First-principles data

## Cs2ZnV3F12 (space group R-3m)
r2SCAN+U results
volume: 16 Å³ per atom

## YCuIn2 (space group I4/mmm)
r²SCAN results
energy of formation: -0.4 eV per atom

## LaTeBr (space group Pnma)
r2SCAN + spin-orbit coupling results
valence spin splitting: 0.00 meV
valence spin splitting coefficient α: 0.00 eV Å
conduction spin splitting: 0.00 meV
conduction spin splitting coefficient α: 0.00 eV Å

## Au2Zn2In (space group I4/mmm)
r²SCAN results
absorption of a small sphere in water (400 to 700 nm): 11 μm²/μm³
absorption of a small sphere in water (700 to 1350 nm): 2.7 μm²/μm³

## MgZr6Bi2 (space group P-62m)
r²SCAN results
energy of formation: -0.2 eV per atom

## Ca13Sc6F43 (space group R3)
r2SCAN shifted to the HSE06 gap results
refractive index at long wavelengths: 2.12
electronic permittivity: 4.47
refractive index at 589 nm: 1.49
birefringence at long wavelengths: 0.038
birefringence at 589 nm: 0.034
onset of direct absorption at 1 per μm: 0.46 eV

## Ti3Ni4In (space group P4/mmm)
r²SCAN results
shear modulus: 48.4 GPa
Young's modulus: 132 GPa
Poisson ratio: 0.36
density: 7.43 g/cm³
hydrostatic bulk modulus: 162 GPa
universal anisotropy index: 0.37

## Zn6Ga12Al (space group R-3)
r²SCAN results
resistivity times mean free path along worst axis: 13.2 ×10⁻¹⁶ Ω m²

## Cs2GaNpBr6 (space group C2/m)
r2SCAN+U results
energy above hull: 56 meV/atom
density: 4.35 g/cm³

## C16H11ClO2 (space group P-1)
r2SCAN+rVV10 shifted to the HSE06 gap results
onset of direct absorption at 1 per μm: 3.62 eV
theoretical onset above band gap: 0.03 eV
onset of direct absorption at 10 per μm: 3.68 eV
direct absorption at 589 nm: 0.00 per μm
efficiency of an ideal solar cell 0.5 μm thick by direct absorption: 0.8 %

## CaCoB14 (space group Imma)
r2SCAN shifted to the HSE06 gap results
refractive index at 589 nm (along a): 4.38
refractive index at 589 nm (along b): 5.11
refractive index at 589 nm (along c): 4.19

## C6H34B20N2O2 (space group P-1)
r2SCAN+rVV10 results
mean Bader charge (C): 0.29 e
mean Bader charge (H): -0.18 e
mean Bader charge (B): 0.48 e
mean Bader charge (O): -1.23 e
mean Bader charge (N): -1.42 e

## Mn2CuSn2 (space group Pmma)
r²SCAN results
largest spin moment within a sphere: 3.52 μB
best other order less best altermagnet: -35 meV per magnetic atom

## Ca2PdScO6 (space group P21/c)
r²SCAN results
field gradient Vzz (Ca): -2.24 ×10²¹ V/m²
field gradient's asymmetry (Ca): 0.11
quadrupole coupling size (Ca): 2.21 MHz
highest NQR line (Ca): 0.472 MHz
field gradient Vzz (Sc): -0.73 ×10²¹ V/m²
field gradient's asymmetry (Sc): 0.68

## C6H4Cl2CoN2 (space group Pnma)
r2SCAN+rVV10 results
mean Bader charge (Co): 1.25 e
mean Bader charge (C): 0.36 e
mean Bader charge (N): -1.29 e
mean Bader charge (H): 0.13 e
mean Bader charge (Cl): -0.66 e

## Cs2H4TeO6 (space group C2/c)
r2SCAN+rVV10 results
electron mass within layers: 0.61 m_e
electron density of states mass: 0.54 m_e
effective density of conduction states at 300 K: 1e+19 per cm³
distance to the next conduction band: 1.37 eV
hole mass: 45 m_e
hole mass within layers: 42 m_e

## K2NiTeO6 (space group R3)
r2SCAN+U results
mean Bader charge (K): 0.86 e
mean Bader charge (Ni): 1.55 e
mean Bader charge (Te): 3.36 e
mean Bader charge (O): -1.11 e

## Pd2GaAl (space group P21)
r²SCAN results
mean Bader basin volume (Pd): 19.4 Å³
mean Bader basin volume (Ga): 12.5 Å³
mean Bader basin volume (Al): 6.8 Å³

## VICl (space group C2/m)
r2SCAN+U+rVV10 results
net moment: 0.0 μB per atom

## Gd2Cu(SO4)2(TeO3)2 (space group P-1)
r2SCAN+U results
site moments (Gd): 6.87 μB
site moments (Cu): 0.72 μB

## CuInCr4S8 (space group R3m)
r²SCAN results
states at the Fermi level per eV per atom of its element (Cu 3d): 0.40
states at the Fermi level per eV per atom of its element (In 5s): 0.011
states at the Fermi level per eV per atom of its element (In 5p): 0.034
states at the Fermi level per eV per atom of its element (Cr 3d): 0.44
states at the Fermi level per eV per atom of its element (S 3p): 0.24

## La4Sn2O (space group I4/mmm)
r²SCAN results
volume: 30 Å³ per atom

## Ti2FeRu (space group Fm-3m)
r²SCAN results
permittivity at 633 nm (ε1): 23
permittivity at 633 nm (ε2): 41

## Pd2Au3In2 (space group C2/m)
r²SCAN results
theoretical band gap with spin-orbit coupling: 0.00 eV